Ag$_3$Al$_3$Zn$_5$ (space group P3m1, #156) was studied in r²SCAN, where its G equals 29 GPa and its modulus of elasticity in tension equals 78 GPa.
Within r2SCAN+rVV10, from the Fermi surface, ordered Mg$_{0.5}$Hg$_{0.5}$In (space group P4/mmm, #123) is found to have an average plasma frequency ω$_p$ of 9.53 eV.
GaSe2 (space group I41) was studied in r²SCAN, where its bulk modulus B$_0$ equals 19 GPa.
HgMn$_5$Rb$_2$Te$_8$Tl$_2$ (space group Pccm, #49) was studied in r2SCAN+rVV10, where its maximum atomic magnetic moment μ$_{max}$ equals 4.31 Bohr magnetons, its spontaneous magnetization equals 0.00 T and its magnetic energy difference ΔE = E$_{other}$ − E$_{FM}$ (lowest-energy other order) equals -213 meV per magnetic atom.
Within r2SCAN+rVV10, LaNaS$_3$Tl$_2$ (space group P2$_1$/m, #11) is found to have a total magnetic moment per atom of 0.00 μB per atom.
Within Boltzmann equation in r2SCAN+rVV10, CuS$_3$TmZn (space group P-1, #2) is found to have a fraction of the phonon thermal conductivity carried by interband tunneling at 300 K (r2SCAN BTE) of 12.26 %, a κ$_L$ anisotropy (max/min) at 300 K from the r²SCAN phonon BTE of 1.24, a r2SCAN BTE phonon thermal conductivity κ$_{ph}$ in the direction of poorest heat conduction at 300 K of 1.33 W/m-K, a mean ratio of phonon line width to phonon frequency at 300 K (DFT-BTE, r2SCAN) of 4.71 % and an average κ$_{lat}$ (r2SCAN+vdW, 300 K) of 1.5 W/m-K.
Ag$_2$MgO$_4$Si (space group I-4, #82) was studied in r²SCAN, where its mean atomic volume equals 12.9 Å³/atom.
S$_2$Sc$_2$Se (space group Immm, #71) was studied in G₀W₀@r2SCAN (with r2SCAN's spin-orbit coupling added), where its calculated min. direct gap (G0W0, incl. SOC) equals 3.03 eV and its calculated direct QP gap minus fundamental QP gap (G_0W_0, SOC included) equals 0.49 eV.
the C$_7$MgSi$_7$(11-20) surface (space group P3m1, #156) was studied in r²SCAN, where its WF equals 5.04 eV.
LuTaP2(10-11) (space group P6_3/mmc) was studied in r²SCAN, where its WF equals 3.79 eV.
Within r²SCAN, In$_{19}$Pt$_8$Sc$_3$ (space group P6$_3$/mmc, #194) (without spin polarization) is found to have a mean atomic volume of 21.8 Å³/atom.
The (10-17) surface of TlPb2LaSnSe4S (space group R3m) was studied in r²SCAN, where its surface formation energy equals 0.33 J/m².